DFT results

cyclo-CH2CH2CH2CH2CHCH adsorbed on Ru(10-11)
functional: rev-vdW-DF2
remark: this method missed its lab check on binding energies
adsorption free energy in the harmonic approximation at 200 °C and 10 Pa: -0.47 eV
adsorption free energy in the harmonic approximation at 300 °C and 10 Pa: -0.20 eV
adsorption free energy in the harmonic approximation at 400 °C and 10 Pa: 0.06 eV

adsorbed CH4 on Cu(111)
functional: optB88-vdW//rev-vdW-DF2
remark: the same calculation in rev-vdW-DF2 missed its lab check on binding energies
adsorption free energy in the harmonic approximation at 200 °C and 10 Pa: 0.64 eV
adsorption free energy in the harmonic approximation at 300 °C and 10 Pa: 0.79 eV
adsorption free energy in the harmonic approximation at 400 °C and 10 Pa: 0.94 eV